First-principles data

When hexagonal AlB₂ (#191) (spin-orbit: if heavy) is calculated with r2SCAN with the coupling to phonons, the electronic heat capacity coefficient calculated with r2SCAN, after any correction for spin-orbit interaction is 1.22 mJ/(mol K²).
When Sc8O7 (R-3m) is calculated with r²SCAN, the calculated density is 4.40 g/cc, the energy above the lowest-energy combination of other phases is 91 meV per atom, the crystal binding energy relative to isolated atoms is 6.38 eV/atom and the Fermi-level density of states is 0.44 per eV per atom.
When the (100) surface of Be5CO5 (Cm) is calculated with r²SCAN, the surface energy γ is 0.42 J m-2.
We ran HSE06 with spin-orbit coupling, on the junction's k-mesh on CsLiMg3Bi2Se (Aem2) (donors: 10, acceptors: 10, bias: 0.3) and found that its calculated band gap of the junction material with spin-orbit coupling is 1.15 eV.
Experimentally, CuSbTe2 (phase not stated) has a thermal conductivity of 1.34 W/(m K). When CuSbTe2 (Pnma) (temperature: 300) is calculated with r2SCAN+rVV10, the lattice thermal conductivity along the most conductive direction at 300 K (BTE, r2SCAN) is 2.07 W m⁻¹ K⁻¹, the lattice contribution to the thermal conductivity at 300 K (directional average, single isotope per element, r2SCAN + BTE) is 1.44 W m⁻¹ K⁻¹, the r2SCAN BTE 4ph share of heat-carrying phonon scattering at T = 300 K is 14.2 %, the thermal-conductivity-weighted median phonon mean free path at 300 K from r2SCAN BTE calculations is 31.4 nm, the κ_L along b at 300 K (r2SCAN, phonon BTE) is 2.07 W m⁻¹ K⁻¹ and the κ_L,c(300 K) from DFT (r2SCAN) + phonon BTE is 0.81 W m⁻¹ K⁻¹.
When Cs2NaAs3O9 (R3) is calculated with Boltzmann equation in r2SCAN, the r2SCAN Boltzmann-equation mean phonon linewidth relative to frequency at 300 K is 16.30 %.
We ran r²SCAN on rhombohedral AgMg₂B₃ (#166) and found that its ΔE_f is -0.15 eV/atom.
When CsHf6BI14 (Cmce) (temperature: 300) is calculated with Boltzmann equation in PET-MAD, on a structure that the potential relaxed and DFT didn't, the directionally averaged lattice contribution to the thermal conductivity at 300 K (MLFF + BTE) is 0.49 W m⁻¹ K⁻¹, the lattice thermal conductivity along the most conductive direction at 300 K from the Boltzmann transport equation with a machine-learned potential is 0.59 W m⁻¹ K⁻¹, the LTC in the most thermally resistive direction at 300 K from the phonon Boltzmann equation with MLIP force constants is 0.32 W m⁻¹ K⁻¹, the MLIP-based Boltzmann-transport lattice thermal conductivity anisotropy (highest/lowest direction) at 300 K is 1.86, the mean phonon thermal conductivity κ_ph at 300 K for isotopically pure material (Boltzmann transport, machine-learned force field) is 0.49 W m⁻¹ K⁻¹ and the mode-averaged relative phonon linewidth ⟨Γ/ω⟩ (MLFF + BTE, 300 K) is 1.64 %.
When monoclinic InPSe₂S₂ (#12) is calculated with r2SCAN+rVV10, the calculated min. direct gap is 1.35 eV.
We ran r2SCAN+U with the gap of HSE06, with independent particles on BaHfSe3 (P63/mmc) (gap: HSE06, wavelength: 248, period: 100, width: 30, height: 150) and found that its real part of the film's complex refractive index at 248 nm is 2.36 and its film extinction coefficient at 248 nm is 1.64.
We ran Boltzmann equation in PET-MAD, on a structure that the potential relaxed and DFT didn't on rhombohedral AlNaSi₃As₂ (#160) (temperature: 300) and found that its directionally averaged lattice contribution to the thermal conductivity at 300 K (MLFF + BTE) is 10.06 W m⁻¹ K⁻¹, its lattice thermal conductivity along the most conductive direction at 300 K from the Boltzmann transport equation with a machine-learned potential is 14.39 W m⁻¹ K⁻¹, its LTC in the most thermally resistive direction at 300 K from the phonon Boltzmann equation with MLIP force constants is 1.39 W m⁻¹ K⁻¹, its MLIP-based Boltzmann-transport lattice thermal conductivity anisotropy (highest/lowest direction) at 300 K is 10.36, its mean phonon thermal conductivity κ_ph at 300 K for isotopically pure material (Boltzmann transport, machine-learned force field) is 10.19 W m⁻¹ K⁻¹ and its mode-averaged relative phonon linewidth ⟨Γ/ω⟩ (MLFF + BTE, 300 K) is 0.85 %.
We ran r²SCAN on CsBa4SrTa3Nb3O18 (Pmm2) and found that its volume is 13.7 Å³ per atom.